| Formula | Space group | Theory | Result |
|---|---|---|---|
| LaRhPt4 | Cmmm | r2SCAN | shortest Rh–Pt bond length 2.66 angstrom; shortest La–Pt bond length 3.11 angstrom |
| Ti₄Co₃Rh | R3̄m, No. 166 | r2SCAN | shortest Ti–Co bond length 2.56 angstrom; shortest Ti–Rh bond length 2.63 angstrom |